First-principles data

| Compound | Symmetry | System | Theory | Remark | Calculated band gap [eV] |
|---|---|---|---|---|---|
| orthorhombic N4 Ti1 Zr3 | Pmmm, no. 47 | -1.6% biaxial strain in the (010) plane | LDA | - | 0.00 |
| trigonal Ag2 Cu7 Sn3 | P3m1, no. 156 | - | PBE+D3(BJ) | - | 0.00 |
| cubic silver tantalate | Pm3̄m, no. 221 | -2% biaxial strain in the (001) plane | LDA | - | 1.69 |
| orthorhombic Bi1 Li2 S4 Sb1 | Pmma, no. 51 | - | LDA | - | 0.00 |
| Ti3NiSi4 | Pm | -4.5% biaxial strain in the (100) plane | r²SCAN | - | 0.00 |
| monoclinic Pd2 S2 Se1 Te1 | Pc, no. 7 | +2.4% uniaxial strain along [001] | HSE06 | - | 1.32 |
| TiGeC2 | P63mc | +1.6% biaxial strain in the (0001) plane, other dimensions held | GW (G0W0@PBE) | - | 1.61 |
| LuTaO4 | P-4m2 | - | GW (G0W0@PBE) | doubtful | 2.30 |
| hexagonal N2 O2 Ru1 Sc2 | P6̄m2, no. 187 | - | PBEsol | - | 0.00 |
| monoclinic Mg1 N4 Si2 Zn1 | Pc, no. 7 | at 10 GPa | r2SCAN+rVV10 | - | 4.42 |
| germanium selenide | - | 2D sheet, +3% biaxial strain in its plane | PBEsol | - | 1.31 |
| tetragonal Cl1 Cs1 F1 Rb1 | P4mm, no. 99 | +1% uniaxial strain along [110] | PBE+D3(BJ) | - | 4.76 |